RPBE run on ordered Sn0.5Ge0.5O2(100) slab (space group No. 65), t_film = 6.5 Å (remark: doubtful: it includes the strain energy of another functional's geometry) finished: surface energy γ = 0.60 J/m^2
PBE+rVV10L run on magnesium metagermanate ilmenite(0001) slab, t_film = 4.6 Å (remark: doubtful: it includes the strain energy of another functional's geometry) finished: surface energy γ = 1.18 J/m^2
DFT-PBE run on Ta4RuNi (space group I422), (100) surface, 12.5 Å film finished: surface energy γ = 2.67 J/m^2
PET-OMat-S (machine-learned potential) run on diiron boride(101) slab (space group No. 140), t_film = 4.8 Å finished: surface energy γ = 2.74 J/m^2
DFT-PBE run on tungsten mononitride(10-10) slab (space group No. 186), t_film = 10.1 Å finished: surface energy γ = 1.01 J/m^2
PET-OMat-S (machine-learned potential) run on PdNiGeSi(010) slab (space group No. 31), t_film = 10.9 Å finished: surface energy γ = 1.18 J/m^2
DFT (LDA) run on fcc copper(110) slab, t_film = 3.8 Å (remark: doubtful: it includes the strain energy of another functional's geometry) finished: surface energy γ = 2.08 J/m^2 [experiment: Cu (Fm-3m): mean surface energy = 1.65 J/m² (solid-vapor)]
PBE+D4 run on bismuth oxytelluride(101) slab (space group No. 139), t_film = 7.7 Å finished: surface energy γ = 0.72 J/m^2
DFT-PBEsol run on ordered Zr0.2Ti0.8N(001) slab (space group No. 71), t_film = 7.6 Å finished: surface energy γ = 2.98 J/m^2
CHGNet 0.3.0 (machine-learned potential) run on Pd-Au compound PdAu (space group No. 166), (11-20)-oriented surface, t_film = 7.2 Å finished: surface energy γ = 0.82 J/m^2
rigid-ion Morse (force field) run on Mg3Zn2O5 (space group C2/m), (100) surface, 8.7 Å film finished: surface energy γ = 2.78 J/m^2
DFT-PBE run on La4N3H3 (space group P2/m), (100) surface, 18.0 Å film (remark: doubtful: it includes the strain energy of another functional's geometry) finished: surface energy γ = 0.70 J/m^2